DFT results

Crystal & Symmetry & Case & Functional & Remark & Result \\
\hline
lithium lanthanum germanide LiLaGe$_2$ & Pnma, no. 62 & - & r2SCAN & - & Drude plasma frequency in the a direction 1.7 eV; plasma energy ħω_p in the b direction 2.6 eV; plasma energy along the c axis 1.5 eV \\
Li16Ta2ON8 & R-3 & - & r2SCAN & - & root-mean-square displacement of lithium along the c axis at 298 K 0.107 angstrom; rms vibrational amplitude of lithium in a direction perpendicular to c at 298 K 0.107 angstrom; root-mean-square displacement of tantalum along the c axis at 298 K 0.058 angstrom; rms vibrational amplitude of tantalum in a direction perpendicular to c at 298 K 0.055 angstrom; root-mean-square displacement of oxygen along the c axis at 298 K 0.075 angstrom; rms vibrational amplitude of oxygen in a direction perpendicular to c at 298 K 0.078 angstrom \\
BaBiO2Cl & Cmcm & at 600 K & r2SCAN & - & κ-weighted median phonon group velocity for transport along the least conductive direction 1.3 km s⁻¹; median relaxation time τ of the heat carriers in the most thermally resistive direction 10 ps \\
potassium tin bromide K$_6$SnBr$_8$ & R$\bar{3}$, no. 148 & - & r2SCAN+rVV10 & - & root-mean-square displacement of potassium along the c axis at 298 K 0.167 angstrom; rms vibrational amplitude of potassium in a direction perpendicular to c at 298 K 0.177 angstrom; root-mean-square displacement of tin along the c axis at 298 K 0.146 angstrom; rms vibrational amplitude of tin in a direction perpendicular to c at 298 K 0.145 angstrom; root-mean-square displacement of bromine along the c axis at 298 K 0.176 angstrom; rms vibrational amplitude of bromine in a direction perpendicular to c at 298 K 0.168 angstrom \\
CuAu-ordered GaAs$_{0.5}$P$_{0.5}$ & P$\bar{4}$m2, no. 115 & - & r2SCAN & - & maximum Pockels coefficient r$_{max}$ 2.03 pm/V; (n³r)_max 67.2 pm/V; maximum electro-optic figure of merit n³r/ε (ε along the field) 5.44 pm/V \\
zirconium platinum silicide ZrPtSi & Pnma, no. 62 & - & r2SCAN+SOC & The undoped crystal's own electrons and holes change the coefficient by 10 μV/K or more up to 10²¹ per cm³ at 300 K, up to 10²¹ at 600 K and up to 10²¹ at 900 K, and the second set's often at heavier doping and lower temperature too. Those values, of which some even have their sign reversed, hang on the overlap, and on giving electrons and holes the same relaxation time. HSE06 gives these bands no gap & intrinsic S at T = 300 K (DOS scattering model) -37 μV/K; intrinsic S at T = 600 K (DOS scattering model) -46 μV/K; intrinsic S at T = 900 K (DOS scattering model) -41 μV/K \\
AsSeI & P2$_1$/c, no. 14 & negative charge carriers (e⁻) & r2SCAN+SOC & - & thermoelectric power at 600 K and a carrier density of 1e+18 cm⁻³ -630 μV/K; thermoelectric power at 600 K and a carrier density of 1e+19 cm⁻³ -433 μV/K; thermoelectric power at 600 K and a carrier density of 1e+20 cm⁻³ -244 μV/K; thermoelectric power at 600 K and a carrier density of 1e+21 cm⁻³ -91 μV/K \\
strontium platinum ruthenium oxide Sr$_2$PtRuO$_6$ & C2/m, no. 12 & at a temperature of 300 K & r2SCAN & - & phonon frequency at 50% of cumulative κ$_{lat}$ (grain size 100 nm) 68 cm^-1; phonon frequency at 90% of cumulative κ$_{lat}$ (grain size 100 nm) 189 cm^-1 \\